DFT results

rhombohedral YbCsS$_{2}$ (space group R$\bar{3}$m) by HSE06 -> atomic volume 28 A^3/atom
KNaZnCdBiSb (space group Cm) by r²SCAN -> atomic volume 30 A^3/atom
Co4P4Te3Se (space group Pc) by SOGGA -> atomic volume 16 A^3/atom
tetragonal Pd$_{2}$Rb$_{3}$CsH$_{8}$ (space group P$\bar{4}$) by PBEsol -> atomic volume 21 A^3/atom
tetragonal Ga$_{4}$SiGeSe$_{2}$ (space group I$\bar{4}$) by r²SCAN -> atomic volume 23 A^3/atom
triclinic Mg2Pb2TeSSe2 (space group P-1, no. 2) by HSE06 -> atomic volume 26 A^3/atom
rhombohedral Zn$_{2}$STe (space group R3m) by r²SCAN -> atomic volume 24 A^3/atom
orthorhombic Ag$_{10}$ScMg (space group Imm2) by PBEsol -> atomic volume 17 A^3/atom